First-principles data

W2Mo2SSe7 in Pm, +4.5% biaxial strain in the (001) plane / DFT-LDA / orientationally averaged effective hole mass (harmonic average) 0.707 m0
Mg5S2Se2Te in I4mm, #107 / GGA-PBEsol / orientationally averaged effective hole mass (harmonic average) 0.458 m0
ScAl3O6 in Cm, #8, +1.2% biaxial strain parallel to (100) / r²SCAN / orientationally averaged effective hole mass (harmonic average) 3.748 m0 / E_strain 2.779 meV/atom / average in-plane stress (tensile positive) 3.816 GPa
AlGa4As5 in I-4 / r²SCAN / orientationally averaged effective hole mass (harmonic average) 0.152 m0 / G_VRH 47.07 GPa / Young's modulus E in the Hill approximation 116.4 GPa / polycrystalline Poisson's ratio ν (Hill average) 0.236 / Vickers hardness HV from an empirical formula 7.108 GPa